Calculated properties

formula  space group  case  method  remark  result
tetragonal SnPb3O4  I4mm, #107  2D sheet, number of layers: 1  r²SCAN+rVV10  -  cleavage energy 0.4 J/m2
marcasite-type nickel diarsenide  -  -  DFT-LDA  doubtful: it includes the strain energy of another functional's geometry  E_form -0.3 eV atom⁻¹
hexagonal La3AgGeS7  P6_3, #173  neutral sulfur vacancy (site 3 of 3), supercell size: 24 atoms, reference: pure elements  revPBE+D3(BJ)  -  formation energy E_f 2.2 eV
monoclinic antimony (Sb)  C2/m, #12  biaxially strained by +0.75% in the (11-20) plane  GGA-PBEsol  doubtful  N(E) within ~0.4 eV of EF 0.183 states/eV per atom